compound	theory	Nb-N bond distance to the departing ligand in the reactant complex [Å]	total Wiberg-Mayer bond order to the leaving ligand	compliance-based force constant of the bond that breaks [N/m]	Bader fragment charge of the leaving ligand before dissociation [e]	vertical bond dissociation energy, electronic energy only [kJ mol⁻¹]
the gas-phase reaction NbCl5(NH2Me) → NbCl5 + MeNH2	PBE0-D3(BJ)	2.347	0.36	105	0.13	160
the gas-phase reaction NbF4(NHtBu) → NbF4 + NHtBu	PBE0-D3(BJ)	1.925	1.16	388	-0.35	403